* amorphous InGaZnO4, O atom (bonded to 2 In, 1 Ga and 1 Zn; 2.39 Å from the defect) at an O vacancy (charge +2; the missing O was bonded to 1 In, 1 Ga and 2 Zn; nearest metals Zn at 2.2 Å, Zn at 2.4 Å, Ga at 2.5 Å, In at 2.6 Å and Ga at 3.5 Å): r2SCAN (remark: not checked against measurements; a learned potential made the glass; without the cell's charged background, about 0.2 eV higher per unit of positive charge; with the core hole its sign may differ) initial-state O 1s binding-energy shift (relative to its element's mean in the defect-free film) 0.74 eV, initial-state O 1s binding-energy shift (relative to the same atom without the defect) -0.03 eV
* amorphous 1:1:2 indium-gallium-zinc oxide, O atom (bonded to 2 In and 2 Zn; 2.94 Å from the defect) at interstitial H (charge -1; as H on metal; nearest metals Zn at 1.6 Å, Ga at 1.7 Å, Ga at 3.5 Å, In at 3.5 Å and In at 3.6 Å): r2SCAN (remark: not checked against measurements; a learned potential made the glass; usually not the lowest form at this charge; without the cell's charged background, about 0.2 eV higher per unit of positive charge; with the core hole its sign may differ) initial-state O 1s binding-energy shift (relative to its element's mean in the defect-free film) -0.28 eV, initial-state O 1s binding-energy shift (relative to the same atom without the defect) -0.09 eV